{"formula": "non-crystalline TiO2 with 4.1 surface OH groups per square nanometer", "case": "reaction Mo(C6H6)2 → Mo(C6H6)* + C6H6, surface cell area 1.46 nm²", "xc": "HSE06-D3(BJ)//r2SCAN+rVV10", "remark": "not checked against measurements; its electronic state is in doubt; one patch of a glass that a learned potential made", "by-product desorption energy [eV]": 0.73}
{"formula": "bare amorphous HfO2", "case": "reaction Ru(dmbd)(CO)3 → Ru(dmbd)(CO)2* + CO (Ru(dmbd)(CO)3 = tricarbonyl(2,3-dimethylbutadiene)ruthenium), 1.19 nm² cell", "xc": "rev-vdW-DF2//r2SCAN+rVV10", "remark": "this method missed its lab check on desorption; one patch of a glass that a learned potential made", "by-product desorption energy [eV]": 0.03}
{"formula": "clean a-Al2O3 surface", "case": "reaction Ru(dmbd)(CO)3 → Ru(dmbd)(CO)2* + CO (Ru(dmbd)(CO)3 = tricarbonyl(2,3-dimethylbutadiene)ruthenium), surface cell area 1.11 nm²", "xc": "rev-vdW-DF2//r2SCAN+rVV10", "remark": "this method missed its lab check on desorption; one patch of a glass that a learned potential made", "by-product desorption energy [eV]": 0.32}
{"formula": "TiN(111), with a full layer of O in the places of the next N, and H on one O in three, carrying the product of O-H* + CoCp2 → O-Co(C5H5)* + CpH", "case": "reaction Co(C5H5)* + H2 → CoH* + CpH, surface cell area 0.93 nm²", "xc": "rev-vdW-DF2//r2SCAN+rVV10", "remark": "not checked against measurements; the precursor's own reaction is doubtful; the reference surface isn't in its lowest form", "by-product desorption energy [eV]": 1.92}
{"formula": "bare C54-phase TiSi2(001)", "case": "reaction C6H9* + H2O → hexyne + OH* at a full inhibitor layer of 3-hexyne (bound by hexyne → C6H9* + H*; 2.6 per nm²), surface cell area 1.57 nm²", "xc": "rev-vdW-DF2//r2SCAN+rVV10", "remark": "r2SCAN+rVV10 missed its lab check on layers' densities and losses; the slab has a lower form", "by-product desorption energy [eV]": 1.58}
{"formula": "amorphous Ta2O5 with 4.7 OH per nm², carrying the product of O-H* + Ru(acac)3 → O-Ru(acac)2* + Hacac", "case": "reaction Ru(acac)2* + H2 → RuH(acac)* + Hacac, surface cell area 1.27 nm²", "xc": "HSE06-D3(BJ)//r2SCAN+rVV10", "remark": "not checked against measurements; one patch of a glass that a learned potential made; the slab has a lower form", "by-product desorption energy [eV]": 0.50}